Computed values

AsP2O7 in P1 by DFT-r2SCAN -> highest polar longitudinal optical phonon frequency 1330 cm^-1
CoFe3 in Cmmm by DFT-r2SCAN (remark: without LO-TO splitting) -> highest-frequency Γ mode without LO–TO splitting 317 cm^-1
Ba4YSbO8 in Cmmm, holes by HSE06 + spin-orbit coupling (remark: The holes are so heavy that they may hop rather than move in bands, which the calculation assumes) -> highest power factor normalised by the relaxation time at 300 K 7.2 ×10¹⁰ W/(m K² s), highest power factor normalised by the relaxation time at 600 K 10 ×10¹⁰ W/(m K² s), highest power factor normalised by the relaxation time at 900 K 17 ×10¹⁰ W/(m K² s)
Mg2Ba3Sb4 in C2/m, electron carriers by HSE06 + spin-orbit coupling -> Seebeck coefficient at 900 K and a carrier concentration of 1e+18 cm⁻³ -25 uV/K, Seebeck coefficient at 900 K and a carrier concentration of 1e+19 cm⁻³ -30 uV/K, Seebeck coefficient at 900 K and a carrier concentration of 1e+20 cm⁻³ -72 uV/K
PdSrTeO6 in P312, T = 300 K by DFT-r2SCAN -> a-axis κph within one 100 nm crystallite 8.5 W/mK, intragrain lattice thermal conductivity along b for a grain size of 100 nm 8.5 W/mK, c-axis lattice thermal conductivity of a single 100 nm grain 3.1 W/mK
Al2Ba3Si2 in Immm by DFT-r2SCAN -> average phonon frequency of the Ba atoms 76 cm^-1, average phonon frequency of the Al atoms 229 cm^-1, average phonon frequency of the Si atoms 201 cm^-1
Nb2MnMg2O8 in C2/c, T = 300 K by r2SCAN+U -> lattice thermal conductivity κL 4.8 W/mK, κL (isotopically pure) 4.8 W/mK, κph with boundary scattering for 100 nm grains 3.6 W/mK, phononic thermal diffusivity 1.8 mm²/s, isochoric heat capacity Cv 2.73 MJ/(m³ K), mode-heat-capacity-weighted average anharmonic linewidth as a percentage of frequency 1.8
AlRbSiO4 in Pna21, hole-type charge carriers by HSE06 + spin-orbit coupling -> Seebeck coefficient at 300 K and a carrier concentration of 1e+18 cm⁻³ 690 uV/K, Seebeck coefficient at 300 K and a carrier concentration of 1e+19 cm⁻³ 492 uV/K, Seebeck coefficient at 300 K and a carrier concentration of 1e+20 cm⁻³ 298 uV/K, Seebeck coefficient at 300 K and a carrier concentration of 1e+21 cm⁻³ 126 uV/K
Y2GeO5 in P21/c by DFT-r2SCAN -> highest phonon frequency ω_max 858 cm^-1, maximum longitudinal phonon frequency at the Gamma point 851 cm^-1, average phonon frequency 359 cm^-1, Debye temperature from the mean lattice vibrational frequency 690 K, widest gap in the phonon density of states 108 cm^-1, vibrational energy at 0 K 66.8 meV/atom
PtSrO3 in Cmcm by r2SCAN + spin-orbit coupling (remark: The undoped crystal's own electrons and holes change the coefficient by 10 μV/K or more up to 10¹⁸ per cm³ at 900 K, and the second set's often at heavier doping and lower temperature too. Those values hang on the gap, and on giving electrons and holes the same relaxation time. r2SCAN usually makes a gap too narrow. HSE06 gives these bands a gap of 2.86 eV) -> intrinsic Seebeck coefficient along the a axis at 900 K -772 uV/K, intrinsic b-axis thermopower at 900 K -842 uV/K, undoped c-axis Seebeck coefficient at 900 K 647 uV/K
Tb7MnBr12 in R-3 by r2SCAN+rVV10 -> rms atomic displacement of terbium per Cartesian direction at 0 K 0.037 Å, rms atomic displacement of manganese per Cartesian direction at 0 K 0.044 Å, rms atomic displacement of bromine per Cartesian direction at 0 K 0.052 Å
Ta2MgS4 in Imm2 by r2SCAN + spin-orbit coupling (remark: The undoped crystal's own electrons and holes change the coefficient by 10 μV/K or more up to 10¹⁸ per cm³ at 300 K, up to 10¹⁹ at 600 K and up to 10²⁰ at 900 K, and the second set's often at heavier doping and lower temperature too. Those values, of which some even have their sign reversed, hang on the gap, and on giving electrons and holes the same relaxation time. r2SCAN usually makes a gap too narrow. HSE06 gives these bands a gap of 0.48 eV) -> thermoelectric power of the undoped crystal at 300 K -97 uV/K, thermoelectric power of the undoped crystal at 600 K -77 uV/K, thermoelectric power of the undoped crystal at 900 K -55 uV/K
IrYSr3O6 in R-3c by DFT-r2SCAN -> average volume per atom 14.3 A^3/atom
Sb2O2(SO4) in P21212 by r2SCAN+rVV10 -> first-neighbor distance r(S–O) 1.47 Å, first-neighbor distance r(Sb–O) 1.96 Å
In2Zr in I41/amd by DFT-r2SCAN -> resistivity ρa at T = 300 K 22 μΩ cm, electrical resistivity along the c axis at 300 K 29 μΩ cm
InOCl in Pmmn, electron carriers by HSE06 + spin-orbit coupling -> highest power factor normalised by the relaxation time at 300 K 2.4 ×10¹⁰ W/(m K² s), highest power factor normalised by the relaxation time at 600 K 6.7 ×10¹⁰ W/(m K² s), highest power factor normalised by the relaxation time at 900 K 12 ×10¹⁰ W/(m K² s)